According to DFT (r2SCAN), NiZrGe half-Heusler (remark: signs depend on the cell's orientation) has a second-order NLO tensor element d14 of -173 pm/V.

At the DFT (r2SCAN) level, PdRuTi₂Sb₂ (space group #122) (remark: signs depend on the cell's orientation) shows a second-order NLO tensor element d14 of -25.9 pm/V.

According to DFT (r2SCAN), CdMg₃Te₄ (space group #115) (remark: signs depend on the cell's orientation) has a second-order NLO tensor element d31 of -18.1 pm/V.

At the DFT (r2SCAN) level, GaIrTiMg (space group #216) (remark: signs depend on the cell's orientation) shows a second-order NLO tensor element d14 of 22.9 pm/V.